DFT results

Compound  Case  Theory  Remark  Result
amorphous indium gallium zinc oxide with an atomic ratio of In:Ga:Zn = 1:2:1  99 O atoms, defect-free, quenched sample 5  LAK on r2SCAN geometries  such values missed their lab check; a learned potential made the glass  site-averaged absolute value of C_Q for ¹⁷O (all O sites) 3.84 MHz; mean oxygen-17 quadrupolar coupling magnitude C_Q for the 65 atoms with 3 metal nearest neighbours 4.56 MHz; mean oxygen-17 quadrupolar coupling magnitude C_Q for the 33 atoms with 4 metal nearest neighbours 2.40 MHz
amorphous In2O3  defect-free  r2SCAN with semicore states  such values missed their lab check; a learned potential made the glass  site-averaged absolute NQCC (C_Q) of O-17, mean across 7 quenched structures 3.07 MHz; lowest per-sample mean magnitude of the ¹⁷O nuclear quadrupole coupling constant C_Q across 7 quenched samples 2.91 MHz; upper end of the range of mean ¹⁷O C_Q magnitudes across 7 quenched samples 3.30 MHz; 1σ sample-to-sample spread in the mean absolute ¹⁷O quadrupolar coupling constant C_Q across 7 quenched samples 0.14 MHz
amorphous oxide of Ga and Zn in the atomic ratio 1:1  90 O atoms, defect-free, quenched sample 6  LAK on r2SCAN geometries  such values missed their lab check; a learned potential made the glass  site-averaged absolute value of C_Q for ¹⁷O (all O sites) 4.05 MHz; mean oxygen-17 quadrupolar coupling magnitude C_Q for the 66 atoms with 3 metal nearest neighbours 4.59 MHz; mean oxygen-17 quadrupolar coupling magnitude C_Q for the 24 atoms with 4 metal nearest neighbours 2.59 MHz
amorphous indium gallium zinc oxide with an atomic ratio of In:Ga:Zn = 1:1:4  84 O atoms, defect-free, quenched sample 5  r2SCAN with semicore states  such values missed their lab check; a learned potential made the glass  site-averaged absolute value of C_Q for ¹⁷O (all O sites) 3.19 MHz; mean oxygen-17 quadrupolar coupling magnitude C_Q for the 27 atoms with 3 metal nearest neighbours 4.50 MHz; mean oxygen-17 quadrupolar coupling magnitude C_Q for the 57 atoms with 4 metal nearest neighbours 2.57 MHz
amorphous oxide of Ga and Zn in the atomic ratio 5:1  102 O atoms, defect-free, quenched sample 4  LAK on r2SCAN geometries  such values missed their lab check; a learned potential made the glass  site-averaged absolute value of C_Q for ¹⁷O (all O sites) 4.47 MHz; mean oxygen-17 quadrupolar coupling magnitude C_Q for the 86 atoms with 3 metal nearest neighbours 4.77 MHz; mean oxygen-17 quadrupolar coupling magnitude C_Q for the 15 atoms with 4 metal nearest neighbours 2.80 MHz
amorphous oxide of In and Zn in the atomic ratio 1:2  84 O atoms, defect-free, quenched sample 7  r2SCAN with semicore states  such values missed their lab check; a learned potential made the glass  site-averaged absolute value of C_Q for ¹⁷O (all O sites) 2.46 MHz; mean oxygen-17 quadrupolar coupling magnitude C_Q for the 7 atoms with 3 metal nearest neighbours 4.13 MHz; mean oxygen-17 quadrupolar coupling magnitude C_Q for the 70 atoms with 4 metal nearest neighbours 2.33 MHz; mean oxygen-17 quadrupolar coupling magnitude C_Q for the 7 atoms with 5 metal nearest neighbours 2.09 MHz